InGaZnO4 (space group P2/m), W on In's site next to Zn on Ga's site, with its cations ordered, in its lowest form at each charge | DD-r²SCAN (remark: the supercell may bias an open shell's anisotropy; not checked against measurements) | slope of the formation energy with tensile biaxial strain in the (001) plane (charge 0) 3 meV/% | slope of the formation energy with tensile strain under uniaxial stress along [100] (charge 0) -10 meV/%
gas-phase dissociation AlCl(OEt) → Al(OEt) + Cl | r²SCAN-D4//ωB97X-D3(BJ) (remark: not checked against measurements) | bond dissociation energy at 0 K 3.28 eV
non-crystalline In–Ga–Zn oxide with [In]:[Ga]:[Zn] = 4:2:3, In atom (bonded to 5 O; 2.85 Å from the defect) at interstitial H (charge +1; as a hydroxyl; nearest metals Zn at 2.5 Å, In at 2.6 Å, In at 2.9 Å, In at 3.1 Å and Ga at 3.2 Å) | r²SCAN (remark: such values missed their lab check, which had only other elements; a learned potential made the glass) | quadrupole coupling C_Q of ¹¹⁵In -98 MHz | field-gradient asymmetry η 0.62
a-Al2O3 with F coverage of 7.2 nm⁻², F atom (in F6Mo; bonded to Mo; one of 2 alike) of reacted MoF6 (turned into F6MoO (with O from the slab, on Al)), adsorbate coverage of 0.90 per nm² | PBEsol ΔSCF on r²SCAN+rVV10 geometries (remark: its lab check passed, but had no case like this; one small patch, and a learned potential made the glass; the surface is metastable, as it has a lower form; other products may be lower; less sure, as electrons probably drifted into a level that the hole pulls down) | core-level F 1s binding energy (from the vacuum level of the adsorbate-free surface, calibrated to one measured line) 692.02 eV